compound; symmetry; theory; result
intermetallic WNi2Cu; P4/mmm; DFT (r2SCAN); "Ni–Cu nearest-neighbor distance 2.48 angstrom; W–Ni nearest-neighbor distance 2.60 angstrom"
ScZr2ZnO (scandium zirconium zinc oxide); P4/mmm; DFT (r2SCAN); "Sc–O nearest-neighbor distance 2.14 angstrom; Zr–O nearest-neighbor distance 2.22 angstrom; Zr–Zn nearest-neighbor distance 3.08 angstrom"
FrFe(SeO4)2; R-3; r2SCAN+U; "Se–O nearest-neighbor distance 1.62 angstrom; Fe–O nearest-neighbor distance 2.01 angstrom; Fr–O nearest-neighbor distance 3.20 angstrom"
CoRuAs6 (cobalt ruthenium arsenide); C2/m; DFT (r2SCAN); "Co–As nearest-neighbor distance 2.35 angstrom; Ru–As nearest-neighbor distance 2.42 angstrom"
TaSb3O8; P1; DFT (r2SCAN); "Ta–O nearest-neighbor distance 1.88 angstrom; Sb–O nearest-neighbor distance 1.94 angstrom"
LiBiAs2O7; C2; DFT (r2SCAN); "As–O nearest-neighbor distance 1.67 angstrom; Li–O nearest-neighbor distance 2.07 angstrom; Bi–O nearest-neighbor distance 2.28 angstrom"
intermetallic InGa6Sn2; C2/m; DFT (r2SCAN); "dNN(Ga–Ga) 2.54 angstrom; Ga–Sn nearest-neighbor distance 2.78 angstrom; In–Ga nearest-neighbor distance 2.86 angstrom"
C18H30N4O8S2; P-1; r2SCAN+rVV10; "H–O nearest-neighbor distance 0.99 angstrom; H–N nearest-neighbor distance 1.04 angstrom; C–H nearest-neighbor distance 1.09 angstrom; C–O nearest-neighbor distance 1.23 angstrom; dNN(C–C) 1.35 angstrom; C–N nearest-neighbor distance 1.37 angstrom"
intermetallic Fe2Rh4InAl; P4/mmm; DFT (r2SCAN); "Fe–Rh nearest-neighbor distance 2.58 angstrom; Rh–Al nearest-neighbor distance 2.58 angstrom; Rh–In nearest-neighbor distance 2.70 angstrom"
Rb2B2S5; Pnma; r2SCAN+rVV10; "B–S nearest-neighbor distance 1.76 angstrom; Rb–S nearest-neighbor distance 3.28 angstrom"
intermetallic Au3GaAl2; P21/m; DFT (r2SCAN); "Au–Al nearest-neighbor distance 2.57 angstrom; Au–Ga nearest-neighbor distance 2.62 angstrom"
LiNiAmF6 (lithium nickel americium fluoride); P-31c; r2SCAN+U; "Ni–F nearest-neighbor distance 2.00 angstrom; Li–F nearest-neighbor distance 2.01 angstrom; Am–F nearest-neighbor distance 2.30 angstrom"